First-principles data

PET-MAD corrected by r2SCAN, by classical dynamics run on ordered In0.75Al1.25O3 (Ia-3d), element: O, temperature: 1500, vacancies: 2 finished: log₁₀ Dtr of O (or upper bound) at 1500 K for a vacancy fraction of 2% on its sublattice (classical MD, DFT-corrected potential) = -6.79 cm²/s, log₁₀ O-ion conductivity (or upper bound) at 1500 K with 2% O vacancies from MD with a DFT-corrected potential = -1.02 S/cm, Arrhenius activation energy of oxygen diffusivity with 2% of oxygen sites unoccupied from MD simulations using a DFT-corrected machine-learning potential = 0.73 eV